Calculated properties

With RPBE on rescaled r2SCAN geometries, we obtain for C migration by the interstitial mechanism in RhSi (Pnma) (remark: not checked against measurements) a classical migration barrier in the [100] direction (no zero-point correction) of 1.12 eV and an activation energy for migration parallel to [100] including r2SCAN zero-point energy of 1.08 eV.